Crystal, Space group, Case, Theory, Remark, Result, measured
(010) SiTi surface, Cmmm, 18.8 Å thick layer, DFT-PBE, -, average nearest-neighbor distance 2.641 Å; extent of the slab's atomic coordinates along the surface normal 16.86 Å; smallest interatomic separation 2.641 Å, -
ordered Ge0.5Si2.5N4, Pm, "neutral V_N defect (site 6 of 8), 28-atom supercell", HSEsol, doubtful, theoretical largest eigenvalue gap in the neighborhood of the Fermi level 2.388 eV; net magnetic moment of the simulation cell (spin only) 0.021 Bohr magnetons; maximum site-projected spin moment 0.002 Bohr magnetons, -
BiITe, P3m1, "nanosheet, layer count 2", PBE+D3(BJ), -, theoretical smallest valence-to-conduction band gap at the same k-point 1.403 eV, bulk BiITe (P-3m1): band gap = 0.38 eV
Ge2N4Sn, P2_1/m, -, DFT-PBEsol, -, conduction-band effective mass 0.16 mₑ, -
ordered Hf0.5Zr0.5SeTe, P2/m, "nanosheet, 1L", LDA+SOC, -, theoretical energy gap 0.00 eV, -
(100) α-As2Te3 surface, -, 7.0 Å thick layer, DFT-PBEsol, -, valence band maximum below the vacuum level 4.87 eV, -
δ′-NNb, P6_3/mmc, "P_N defect, P doping level: 25%", DFT-PBE, -, DOS within ~0.4 eV of EF 0.398 states/eV per atom, -
C15 HfV2, -, "W_V defect, 1/16 substitution", AM05, doubtful, DOS within ~0.4 eV of EF 1.763 states/eV per atom, -
SSr, -, "(001) surface slab, approx. thickness 12 Å, Mg instead of the outermost Sr", DFT-PBE, -, electron affinity (EA) 4.26 eV, -
B2 TiZn, Pm-3m, -, DFT (r2SCAN), -, length of lattice vector a 3.124 Å, a = 3.146 Å (B2 (CsCl type))
Mn2ZnAl, P4/mmm, -, DFT-PBE, doubtful: it includes the strain energy of another functional's geometry, formation energy per atom -0.12 eV per atom, -
zinc blende CTi, F-43m, "neutral V_Ti defect, 32-atom supercell", DFT-PBE, -, theoretical HOMO-LUMO gap 0.000 eV, -
BaCdO2, P4/mmm, -, DFT (r2SCAN), doubtful: it includes the strain energy of another functional's geometry, formation energy referenced to the Fm-3m phases of BaO and CdO 227.3 meV atom⁻¹, -
ordered PbSe0.5S0.5, -, nanosheet, DFT-PBE, doubtful, valence band maximum below the vacuum level 6.59 eV, -
(100) HfO2 surface, P4_2/nmc, 5.4 Å thick layer, HSE06@PBE, -, electron affinity (EA) 1.73 eV, HfO2 (phase not stated): electron affinity = 2.5 eV
(100) ordered Sr0.5Ca0.5TiO3 surface, I-42m, 8.2 Å thick layer, MACE-MPA-0+D3(BJ) (machine-learned potential), -, specific surface energy 1.34 J/m^2, -
InGa2Sb3, I-4m2, -, DFT-PBEsol, -, formation energy per atom -0.08 eV per atom, -
ordered W0.5Mo0.5O3, Amm2, "nanosheet, layer count 2", rVV10, -, cleavage energy Ecl 0.45 J/m^2, -
GeO8SiSnZr, Pm, "N_O defect (next to 2 Ge and 1 Sn), N doping level: 6.25%", DFT (r2SCAN), doubtful, maximum site-projected spin moment 0.635 Bohr magnetons, -
AgCuIn4, I422, "Ni substituting for Cu, 1 in 4", DFT-PBE, -, DOS within ~0.4 eV of EF 0.379 states/eV per atom, -
millerite (NiS), -, "(11-20) slab, 9.4 Å thick layer", DFT-PBEsol, -, WF 5.31 eV, -
ordered Al0.5Ga0.5As, P3m1, -, DFT-PBEsol, -, Γ-point frequency of the computational cell's topmost phonon branch 353.9 cm⁻¹, -
NiAs-type BiNi, P6_3/mmc, "neutral V_Ni defect, 32-atom supercell", DFT (r2SCAN), -, average outward displacement of the defect's nearest neighbors -0.012 Å; largest displacement of a host atom 0.038 Å, -
theta-Al2O3, C2/m, "Ga_Al defect (6-fold site), 1/12 substitution", DFT-PBE, -, substitution energy E_sub 3.06 eV, -